Calculated properties

- clean (001)-oriented C54 TiSi₂ surface, surface Ti atom (bonded to H and 8 Si, and to B of the adsorbate; level with the adsorbate-free surface's top heavy atom) beside reacted B2H6 (rearranged), adsorbed at an areal density of 0.64/nm²: r²SCAN+rVV10 (remark: the thin slab distorts; the surface is metastable, as it has a lower form; other products may be lower) bond length Ti-H 2.08 Å, shortest bond length Ti-Si 2.59 Å, longest bond length Ti-Si 2.83 Å, bond length Ti-B (to the adsorbate) 2.71 Å